InPd (space group Pm3̄m), Ca substituting for In, 1 out of 16 by PBEsol => density of states within about 0.4 eV of the Fermi level 0.357 states/eV per atom